DFT results

titanium (P6<sub>3</sub>/mmc, #194), He on an interstitial site at the deformation-type I2 stacking fault on (0001); r2SCAN; distance between helium and its closest atom at the energetically most favorable site in the fault 1.963 angstrom; He nearest-neighbour distance far from the fault plane 1.84 angstrom; relaxation volume Ω<sub>rel</sub> in the bulk-like region distant from the fault 6.8 Å^3